{"compound": "monoclinic Pt2BiN3", "space_group": "P2_1", "method": "DFT-r2SCAN", "mean first-shell distance at the Bi site [angstrom]": 2.339}
{"compound": "C7H3F2Bi", "space_group": "P21/m", "method": "r²SCAN+D3(BJ)", "mean first-shell distance at the Bi site [angstrom]": 2.159}
{"compound": "C10H4Bi2S2", "space_group": "P21/c", "method": "r²SCAN+D3(BJ)", "mean first-shell distance at the Bi site [angstrom]": 2.168}
{"compound": "monoclinic Cu3Ag3Sn2Bi2", "space_group": "Pm", "method": "DFT-r2SCAN", "mean first-shell distance at the Bi site [angstrom]": 2.990}
{"compound": "monoclinic Zr3PdNi3Bi4", "space_group": "Pm", "method": "DFT-r2SCAN", "mean first-shell distance at the Bi site [angstrom]": 2.927}